Q: What does RPBE give for O2 Si1 [P3$_{1}$21, trigonal] (α-quartz type, equibiaxial tensile strain in the (10-10) plane, relaxed along the plane normal)?
A: The mean in-plane true stress (at 18.5% biaxial strain) is 29.3 GPa.